According to hybrid DFT (HSE06), the H interstitial near the interfaces of a ZrO2/SiO2/Si(001) gate stack (amorphous SiO2 against the lower Si(001) face, interface 4, 0.3 Å into the SiO2, with 1 O bond(s) at charge +1 and 1 Si bond(s) at charge -1) (remark: one site in one model; shallow levels aren't counted; its depth differs with its charge) has a charge state of lowest formation energy with E_F at the silicon valence band edge of 1 e and a q at E_F = E_CBM of Si of -1 e.
At the DFT (r2SCAN) level, a Zn atom (bonded to 4 O; 2.95 Å from the defect) at an O vacancy holding two H (charge 0; as two H on metals; the missing O was bonded to 3 In and 1 Zn; nearest metals In at 1.7 Å, Zn at 2.3 Å, In at 2.4 Å, In at 2.7 Å and In at 3.6 Å) in amorphous InZnO_x (In/Zn = 1/3) (remark: such values missed their lab check; a learned potential made the glass; the sign means little, as η is near 1) shows a ⁶⁷Zn C_Q of -21.2 MHz and a quadrupolar asymmetry of 1.
According to RPBE//rev-vdW-DF2, Zr(CH3O)(MeCp) adsorbed on Si-terminated ZrSi2(021) (axes c < a < b) (remark: the same calculation in rev-vdW-DF2 missed its lab check) has a formation energy w.r.t. Zr(s) + CH4(g) + H2O(g) + H2(g) of 5.33 eV.
At the DFT (r2SCAN) level, hafnium diffusion by exchange with a vacancy in hexagonal Al1 C1 V2 in P6_3/mmc (substitutional on the Al site, paired with V_Al) (remark: not checked against measurements; activation energies built on it missed their lab check) shows an activation energy for migration within the (001) plane of 1.02 eV and an energy of the highest solute–vacancy exchange transition state above the lowest-energy solute–vacancy pair of 1.02 eV.
According to DFT (r2SCAN), a Ga atom (neighbours O at 1.83, 1.84 and 1.86 Å; nearest metal Ga at 3.11 Å; 2.56 Å from the defect) with the most spin in its sphere at an O vacancy holding one H (charge 0; as H on metal; the missing O was bonded to 3 Ga; nearest metals Ga at 1.6 Å, Ga at 2.2 Å, Ga at 2.6 Å, Ga at 2.8 Å and Ga at 3.1 Å) in amorphous InGaO_x (In/Ga = 1/2) (remark: not checked against measurements; a learned potential made the glass; this method's Ga and In couplings were 30 to 70% too small in two measured radicals; the isotropic part lacks core polarization; this form is never the stable one in HSE06) has an isotropic hyperfine parameter for ⁶⁹Ga of 1412 MHz, a principal hyperfine parameter A_ii(⁶⁹Ga), smallest by absolute value of 1355 MHz, an intermediate-magnitude ⁶⁹Ga A-tensor principal component of 1359 MHz and a ⁶⁹Ga HFC tensor principal value of greatest magnitude of 1522 MHz.
At the PBEsol ΔSCF on r2SCAN+rVV10 geometries level, a surface Zn atom (bonded to 4 O; 2.5 Å below the adsorbate-free surface's top heavy atom; one of 2 alike) beside the adsorbed product of the step O-InCl2* + H2O → O-InCl(OH)* + HCl (earlier: InCl3 monomer binds at O-H and loses Cl as HCl) on amorphous InGaZnO4 with a surface OH density of 6.9 nm⁻² (θ = 0.86 nm⁻²) (remark: its lab check passed, but had no case like this; one small patch, and a learned potential made the glass; the surface is metastable, as it has a lower form; the product may have lower forms) shows a Zn 2p3/2 core-level shift with respect to the substrate line of -0.12 eV.
At the HSE06-D3(BJ)//r2SCAN+rVV10 level, the reaction Mn(OiPr)2* → Mn vacancy + Mn(OiPr)2(g) at a top Mn atom (originally bonded to 5 Cl) on MnCl2(10-14) (simulation cell with a 1.58 nm² cross-section parallel to the surface) (remark: not checked against measurements) shows a desorption energy of the etching product of 3.69 eV.
At the LAK on r2SCAN geometries level, a Ga atom (neighbours O at 1.81, 1.84, 1.86 and 1.86 Å; nearest metal Ga at 2.99 Å; 4.68 Å from the defect) at an O vacancy holding one H (charge 0; as H on metal; the missing O was bonded to 3 Ga; nearest metals Ga at 2.0 Å, Ga at 2.0 Å, Ga at 2.1 Å, Ga at 3.2 Å and Ga at 3.4 Å) in amorphous GaZnO_x (Ga/Zn = 5/1) (remark: not checked against measurements; a learned potential made the glass; it may ionize in a larger cell; the isotropic part lacks core polarization; this form is never the stable one in HSE06) shows an isotropic hyperfine parameter for ⁶⁹Ga of 193 MHz, a principal hyperfine parameter A_ii(⁶⁹Ga), smallest by absolute value of 189 MHz, an intermediate-magnitude ⁶⁹Ga A-tensor principal component of 189 MHz and a ⁶⁹Ga HFC tensor principal value of greatest magnitude of 200 MHz.
According to rev-vdW-DF2//r2SCAN+rVV10, the reaction Zr* + 4 F* + PEt3(g) → Zr vacancy + ZrF4(PEt3)(g) at a top Zr atom (originally bonded to 6 F) on β-ZrF4 (100) surface (simulation cell with a 1.54 nm² cross-section parallel to the surface) (remark: not checked against measurements) has an overall reaction energy per atom removed of 1.72 eV.
At the LDA on r2SCAN+rVV10 geometries level, Si substituting for Hf paired with an O vacancy at the 180° domain wall on (100) in polar orthorhombic (Pca2₁) HfO2 (tetragonal pattern inverted, polar layers in register, defect in charge state 0 at (0, 0, 0) and (0.25, -0.25, 0.25) (non-polar parent cell), 3-fold O site, wall coverage 1 per 51 Å², O-crossing path for wall motion through the cation plane) (remark: not checked against measurements) shows an activation energy for motion of an equal area of pristine domain wall of 0.124 eV.
At the DFT (r2SCAN) level, diffusion of the Be_La-V_La complex in hexagonal La2O3 (path: the lowest for long-range travel within one plane, charge -4) (remark: the pair may not be bound; a rival form or path lies close; not checked against measurements) shows a pressure derivative of the migration barrier, dE_m/dP of 12.9 Å3, a strain derivative of the migration barrier for biaxial strain in the (001) plane (tensile positive) of -142 meV/%, a minimum strain derivative of the migration barrier over orientations, uniaxial stress along [100] (tensile strain positive) of -144 meV/% and a highest change in migration barrier per unit tensile strain over all orientations, uniaxial stress along [100] of 128 meV/%.
At the ωB97M-V/SMD//B3LYP-D4 with no outer waters level, the neutral complex [Pt(C5H7O2)(OH)3(H2O)2] in water (octahedral, singlet, ligand bound by 1 C; ligand, in any protonation state: acetylacetonate) shows a highest occupied molecular orbital (HOMO) energy of -9.536 eV, a LUMO energy (may be a diffuse state) of -0.232 eV, a solvation free energy (continuum model) of -154.1 kJ/mol and an electric dipole moment of 4.47 D.
According to r2SCAN+rVV10, GaEt3 adsorbed on bare GaAs(110) (coverage 0.74 per nm², intact) (remark: at best metastable, as a reacted form is lower in r2SCAN+rVV10) has a closest bonding distance of adsorbate Ga to surface As of 2.60 Å, a maximum change in Ga–C bond length upon adsorption of 0.089 Å and a maximum change in C–H bond length upon adsorption of 0.010 Å.
According to RPBE on rescaled r2SCAN geometries, the V_N–I complex in cubic Hf1 N1 in Fm-3m (iodine with 6 Hf and 12 N in its coordination shell) (remark: not checked against measurements; the lowest interstitial has a host atom off its site, which may take a high barrier to reach; the small cell strains the interstitial, raising its energy; the small cell strains the trapped impurity, raising its energy) has a vacancy trapping energy of interstitial iodine neglecting zero-point energy (positive when trapping is favorable) of 5.27 eV and a vacancy trap binding energy for the iodine interstitial (attraction positive, r2SCAN ZPVE included) of 5.27 eV.
At the DFT (PBEsol) level, randomly distributed substitutional Ag on Co sites in cubic Co1 Si2 in Fm-3m (concentration 9% on the cobalt sublattice, 2.9 per 100 sites overall) shows a typical spacing from one silver atom to the closest other silver atom of 3.82 Å, a typical d_NN(Ag→Co) of 3.77 Å, a typical d_NN(Ag→Si) of 2.47 Å, a typical spacing from one cobalt atom to the closest other cobalt atom of 3.75 Å, a typical d_NN(Co→Si) of 2.27 Å and a typical spacing from one silicon atom to the closest other silicon atom of 2.58 Å.
According to rev-vdW-DF2//r2SCAN+rVV10, the etch step (*Ge)2(*GeH)Si(OH) + HBr(g) → (*Ge)(*GeH)SiBr(OH) + *GeH (HBr breaking the Si-Ge back bond) on (100) surface of Si0.5Ge0.5 whose dimers each carry OH on silicon and H on germanium, on alternate sides of the row (fourfold-coordinated Si, initially 1.66 Å from O and 2.39/2.39/2.46 Å from its Ge neighbors, 2.39 Å bond dissociates, 1.22 nm² simulation cell) (remark: not checked against measurements; one random arrangement of the alloy) has a ΔE_ads prior to reaction (< 0 when bound) of -0.48 eV, a ΔE (separated reactants → product) of -0.20 eV and a ΔE_r for the best of the sites examined (separated reactants to product) of -0.52 eV.
According to DD-PBE0 on HSE06 geometries, a sulfur–nitrogen defect pair (S_O–N_O) in O1 Zn1 (charge 0, spin 1/2, about Cs symmetry, nucleus: S with 4 Zn at 2.25 to 2.29 Å, part of the defect, 3.15 Å from the atom with the most spin) has a quadrupole coupling constant (QCC) eQV_zz/h for sulfur-33 of -6.88 MHz and a net spin within the atom's Voronoi cell of 0.109 electrons.
According to DFT (r2SCAN), P-for-Al substitution at the Σ5 (210)[001] symmetric tilt grain boundary in RuAl of CsCl type (1 solute atom per 1.19 nm²) (remark: not checked against measurements; the host has moments that may be an artifact) has a solute-induced change in the work of separation per solute atom in the Rice-Wang model, solute staying where cleavage leaves it (negative = embrittling) of 0.45 eV, a work of separation with solute minus that without, per area (solute not moved to another surface site after cleavage) of 0.06 J m-2 and an E_seg^FS (substitutional in bulk RuAl → as-cleaved surface site, negative = bound) of -0.39 eV.
According to harmonic transition-state theory on rev-vdW-DF2, the reaction SiHCl3* → SiHCl2* + Cl* on Ni-terminated δ-Ni2Si(100) (axes b < a < c) precovered with 22.9 Ni per nm² (1.05 nm² cell) (remark: this method missed its lab check on clean surfaces' barriers; the saddle is mainly another motion than the bond's breaking) has a lg(k_rev/s⁻¹) at 300 °C, site-normalised, unit coverages of -9.3 and a reactive sticking coefficient at 300 °C (log10) of 0.0.
At the RPBE//rev-vdW-DF2 level, the reaction Pt(CH3)3(Cp)* + O* → Pt(CH2)(CH3)2(Cp)* + OH* on Pt(111) (remark: this method puts whole depositions too far uphill; an adsorbate's ring lies on the surface, and has nearly left its metal) shows an energy change of the surface reaction, each species adsorbed on its own of -0.69 eV.
According to r2SCAN+rVV10, the removal of one surface atom as GeBr4(g) on Ge(100)-(2×1), with one H on each dimer atom, after replacing 6.3 H per nm² by Br (1.28 nm² cell) (remark: not checked against measurements; an upper bound) has a removal energy of the most easily removed site found, with surface species providing any ligands of 4.89 eV.
According to r2SCAN on HSE06 geometries, a nickel atom occupying a silicon lattice site in sinoite (Si2N2O) (charge -2, spin 1, about C1 symmetry, nucleus: Ni with 1 O at 1.88 Å and 3 N at 1.93 to 1.96 Å, part of the defect and with the most spin) (remark: transition-metal guests' couplings missed their lab check; the orbital term is left out, and may be large) has a dipolar hyperfine parameter T for ⁶¹Ni (A_∥ = A_iso + 2T) of 8.04 MHz.
At the DFT (LDA) level, Hf0.5Zr0.5O2, tetragonal, S.G. P42/nmc (epitaxially strained to the (011) plane of the polar phase at 0% biaxial strain, in its own lowest-energy orientation, single Hf16Zr16O64 SQS) (remark: the same calculation in r2SCAN+rVV10 missed its lab check) shows a total energy difference with respect to the Pca2_1 ferroelectric film of 49.3 meV per formula unit.
At the PBE0-D3(BJ) on r2SCAN+rVV10 geometries level, the reaction Nb-O + CH3OH → Nb-OCH3 + H-O of one molecule with one Nb-O bond in glassy Nb2O5 (search over bonds of this kind, lowest result) (remark: barely checked against measurements; a learned potential made the glass; probably about 0.2 eV too low, to judge by coupled cluster on molecules; the search is unsure in glasses with a metal; the attacked bond doesn't fully break) shows a saddle-point energy (isolated molecule + pristine glass taken as zero) of -0.38 eV.
At the LAK + Landauer transport level, W substituting for Al at the (211) twin boundary in θ-CuAl2 (2.71 solute atoms per nm²) (remark: the same calculation in r2SCAN missed its lab check on pure metals' clean boundaries; may include another fault beside the boundary; may not be converged) shows a segregation-induced change in GB specific resistance of 0.334 fΩ m², an AR of 1.28 fΩ m², an average electron reflection coefficient of 54.5 % and an area-normalized Landauer conductance of 0.4248 ×10¹⁵ S/m².
According to DFT (r2SCAN), interstitial O near the interface of Si2N2O on Si(001) (1.8 Å into the Si from interface 2, bonded to 2 Si at charge 0, bonded to 2 Si at charge -2) (remark: one site in one model; a metastable level in HSE06; the same calculation in HSE06 missed its lab check) has an ε(-1/-2) − E_VBM, Si of 0.46 eV.
At the r2SCAN ΔSCF on r2SCAN+rVV10 geometries level, a surface Al atom (bonded to 3 N, and to O of the adsorbate; level with the adsorbate-free surface's top heavy atom; Al-N 1.78 to 1.91 Å, Al-adsorbate O 1.82 Å) beside intact adsorbed Mo(CO)6 on bare (10-10) face of AlN (θ = 1.08 nm⁻²) (remark: its lab check passed, but had no case like this; its calibration, in a metal, may not carry over; a bond of the surface opens) shows an Al 2p3/2 BE (vs. E_vac of the adsorbate-free surface, one-point calibration to experiment) of 77.59 eV.
At the DD-RSH-CAM level, interstitial carbon in cubic Al4 As1 Sb3 in P-43m (chemically ordered alloy) (remark: a lower state may be missing; spin-orbit coupling matters here, and is left out; a charge may not be stable; the guest may have taken a host atom's site; this method missed its lab check) shows a (+/2+) level relative to the valence band maximum of 0.03 eV and a (+/2+) level's depth below the conduction band minimum of 1.44 eV.
According to ωB97M-V/SMD//B3LYP-D4, TS3 for Hf–O bond cleavage in HfF3-OHf(OH)3 (HfO2 cluster model) by aqueous HF2⁻ (3 further explicit waters, etchant at 1 mol/L, a path on which the metal first binds the new group; at this point: Hf-O breaks) has a Wiberg bond index (WBI) for the Hf-O bond to the departing group of 0.15, an intrinsic atomic orbital (IAO) charge on the Hf center of 1.88 e and an IAO-derived partial atomic charge on the O being displaced of -0.85 e.
At the DFT (r2SCAN) level, an O atom (bonded to 2 In and 1 Ga; 2.53 Å from the defect) at interstitial H (charge -1; as a hydroxyl; nearest metals Ga at 2.4 Å, In at 2.7 Å, In at 2.8 Å, Ga at 2.8 Å and In at 3.0 Å) in amorphous In-Ga oxide (In:Ga = 2:1) (remark: such values missed their lab check; a learned potential made the glass; it may ionize in a larger cell; metals trap two of the electrons, and in HSE06 such forms are almost never as stable as charge +1) shows a C_Q(¹⁷O) of 5.91 MHz and a quadrupolar asymmetry of 0.28.
At the rev-vdW-DF2 level, atomic I on IrSi(011), Si termination, axis convention b < a < c, precovered by 19.1 Ir per nm² (1.57 nm² of surface per periodic cell) (remark: the surface itself rearranges) shows a shortest interfacial I–Ir bond, adsorbate I to surface Ir of 2.69 Å.
At the RPBE on rescaled rev-vdW-DF2 geometries level, subsurface interstitial S under the Ni/Si-terminated NiSi(010) surface (axes b < a < c, 1.7 S atoms/nm², most stable site 2.15 to 4.3 Å deep) (remark: the same calculation in rev-vdW-DF2 missed its lab check on pure metals; metastable, as a structure with a displaced host atom lies over 1 eV lower) shows a S incorporation energy referenced to gaseous H2S minus H2 (negative means exothermic) of 3.57 eV and an energy relative to the S adatom of 5.03 eV.